Be2Cd3SSe4 (I-4m2), on the lattice of Be2Zn3SSe4 by PBEsol => conduction-band effective mass 0.14 mₑ
Ag2CuF4 (Cmce, #64), biaxial ε∥ = +1%, (001) plane by r2SCAN => conduction-band effective mass 0.52 mₑ
Sr3Al2O6 (I4/mmm), +2.4% biaxial strain in the (100) plane by r2SCAN => conduction-band effective mass 0.58 mₑ
AgAlS2 (silver aluminum sulfide) (P42/m, #84) by WC (remark: doubtful: it relaxed to a cell whose proportions differ from the given one's by over 8%) => conduction-band effective mass 0.91 mₑ
C26H8Br2F14N2O4 (P-1, #2), P = 2 GPa by LDA (remark: doubtful) => conduction-band effective mass 2.21 mₑ
CaIn2I4 (C2/m, #12) by r2SCAN => conduction-band effective mass 0.89 mₑ
K3Ba6SbP2O3 (C2/m) by HSE06 => conduction-band effective mass 0.26 mₑ
NaAlS2 (R-3m), on the lattice of AgAlS2 by v2-sregTM => conduction-band effective mass 0.29 mₑ
Mg2HgZn2Te5 (I-4m2, #119) by r2SCAN => conduction-band effective mass 0.13 mₑ
IBr3 (P-1), at 2 GPa by rev-vdW-DF2 (remark: doubtful) => conduction-band effective mass 0.25 mₑ
Pb2SnS3 (Amm2, #38), -0.5% strain applied along the [001] axis by r2SCAN+rVV10 => conduction-band effective mass 0.24 mₑ
rhombohedral BiAlO3 (R3c) by PBEsol (remark: doubtful) => conduction-band effective mass 0.40 mₑ
RbYIn2Cl6 (R3, #146) by vdW-DF-cx (remark: doubtful) => conduction-band effective mass 1.13 mₑ
C4H21NO6 (P21/m), at 2 GPa by HSE06+D3(BJ) => conduction-band effective mass 0.89 mₑ
rock salt zinc oxide by PBEsol+D3(BJ) => conduction-band effective mass 0.19 mₑ; vs experiment: ZnO (P63mc): electron mass 0.27 m_e (mean value)
CuNCO (R-3, #148) by rev-vdW-DF2 => conduction-band effective mass 2.09 mₑ
Mg2Cd2ZnSe5 (R3m, #160) by SCAN+rVV10 => conduction-band effective mass 0.22 mₑ
C2N4O4S3 (C2/c, #15), P = 4.5 GPa by HSE06+D3 => conduction-band effective mass 2.43 mₑ
Cs2ZnSi (Cmcm), -2% biaxial strain in the (001) plane by r2SCAN (remark: doubtful) => conduction-band effective mass 0.61 mₑ
Ga3Al2P4As (R3m, #160), biaxial ε∥ = +0.5%, (0001) plane by TPSS => conduction-band effective mass 0.36 mₑ
C6H4BrNO3 (P21/c, #14), P = 2 GPa by HSE06+D3 => conduction-band effective mass 1.82 mₑ
K2TlPO4 (Imm2, #44), biaxial ε∥ = +1.5%, (001) plane by HLE17 => conduction-band effective mass 1.06 mₑ
Sc4SSeTe4 (Cm, #8) by HSE06+D3(BJ) (remark: doubtful) => conduction-band effective mass 0.53 mₑ
C10H24P2O4 (C2/m, #12) by r2SCAN+D3(BJ) => conduction-band effective mass 2.01 mₑ
InSH (Pm, #6), -2% strain applied along the [001] axis by SCAN+rVV10 => conduction-band effective mass 0.33 mₑ
CuAgSiSSe2 (P21, #4) by PBEsol => conduction-band effective mass 0.13 mₑ
La2TaNbO8 (C2, #5), biaxial ε∥ = -1.6%, (100) plane by PBEsol (remark: doubtful) => conduction-band effective mass 1.34 mₑ
C10H4F2O2Se (Pnma, #62) by optPBE-vdW => conduction-band effective mass 2.53 mₑ
Li3SbS3 (lithium thioantimonite) (R-3, #148), biaxial ε∥ = -2%, (0001) plane by PBEsol => conduction-band effective mass 0.70 mₑ
LiNaAl2Se4 (I-42m) by TASK => conduction-band effective mass 0.30 mₑ
Hf4Ni4TlInSb2 (I-4, #82), constrained to the Hf4Pt4TlInSb2 lattice by PBEsol (remark: doubtful: the gap is so narrow that the bands may be inverted) => conduction-band effective mass 0.53 mₑ
C26H12Se8 (P-1, #2) by HSE12 => conduction-band effective mass 2.83 mₑ